DFT results

rev-vdW-DF2 run on Sc3La3P2As3Sb (Cm, monoclinic) finished: density of states N(E) averaged over approximately E_F ± 0.4 eV = 0.185 states/eV per atom
rVV10 run on C14H8AuP6O2 (P-1, triclinic), under 3 GPa pressure finished: density of states N(E) averaged over approximately E_F ± 0.4 eV = 0.092 states/eV per atom
DFT (PBEsol) run on scandium palladium antimonide ScPd2Sb (Fm-3m, cubic) finished: density of states N(E) averaged over approximately E_F ± 0.4 eV = 0.358 states/eV per atom
PBEsol+SOC run on iron silicide Fe11Si5 (Pm-3m, cubic) finished: density of states N(E) averaged over approximately E_F ± 0.4 eV = 0.812 states/eV per atom, largest atomic spin magnetic moment = 2.554 μB, magnitude of the largest atomic orbital magnetic moment = 0.048 μB
DFT (r2SCAN) run on iridium nickel silicide Ir3NiSi2 (I-42d, tetragonal) finished: density of states N(E) averaged over approximately E_F ± 0.4 eV = 0.564 states/eV per atom, energy relative to the P-4m2 ordering = -3.205 meV/atom
r2SCAN-L run on TaMoCo10 intermetallic (R-3, rhombohedral) finished: density of states N(E) averaged over approximately E_F ± 0.4 eV = 1.103 states/eV per atom, spin polarization near the Fermi level = -40.48 %, largest atomic spin magnetic moment = 1.296 μB
DFT (PBEsol) run on Cr6FeCo5 intermetallic (Immm, orthorhombic) finished: density of states N(E) averaged over approximately E_F ± 0.4 eV = 1.115 states/eV per atom, spin polarization near the Fermi level = 57.35 %, largest atomic spin magnetic moment = 1.525 μB
r2SCAN+rVV10 run on nickel palladium tin antimonide Ni6Pd2Sn3Sb (Pmm2, orthorhombic) finished: density of states N(E) averaged over approximately E_F ± 0.4 eV = 0.610 states/eV per atom
DFT (r2SCAN) run on hafnium aluminum nitride Hf10Al6N (P-31m, trigonal) finished: density of states N(E) averaged over approximately E_F ± 0.4 eV = 0.684 states/eV per atom
HISS run on lanthanum cobalt germanide LaCoGe (P4/nmm, tetragonal), spins antiparallel between neighbouring (110) planes finished: density of states N(E) averaged over approximately E_F ± 0.4 eV = 0.419 states/eV per atom, largest atomic spin magnetic moment = 1.846 μB
DFT (PBEsol) run on Ti2NbAl9 intermetallic (C2/m, monoclinic), (001) plane strained biaxially by +2% finished: density of states N(E) averaged over approximately E_F ± 0.4 eV = 0.356 states/eV per atom, elastic strain energy = 9.017 meV/atom, average in-plane normal stress (+ tensile, − compressive) = 4.636 GPa
SOGGA run on Ba3NiRu2Ir3As6 (F222), +2.4% biaxial strain in the (100) plane, other dimensions held finished: density of states N(E) averaged over approximately E_F ± 0.4 eV = 0.614 states/eV per atom
DFT (r2SCAN) run on MnFe4Pt3 intermetallic (Pm, monoclinic) finished: density of states N(E) averaged over approximately E_F ± 0.4 eV = 0.671 states/eV per atom, largest atomic spin magnetic moment = 3.844 μB
DFT (r2SCAN) run on scandium copper oxide ScCu7O12 (Im-3, cubic), (110) plane strained biaxially by +1.5% finished: density of states N(E) averaged over approximately E_F ± 0.4 eV = 0.381 states/eV per atom, elastic strain energy = 3.733 meV/atom, average in-plane normal stress (+ tensile, − compressive) = 4.536 GPa
OFR2 run on lanthanum iron nitride LaFeN2 (P3121, trigonal) finished: density of states N(E) averaged over approximately E_F ± 0.4 eV = 0.593 states/eV per atom, spin polarization near the Fermi level = -6.52 %, largest atomic spin magnetic moment = 1.314 μB
DFT (r2SCAN) run on silver indium selenide AgInSe2 (R3m, rhombohedral), Pm configuration, 50% heteroatomic pairs finished: density of states N(E) averaged over approximately E_F ± 0.4 eV = 0.142 states/eV per atom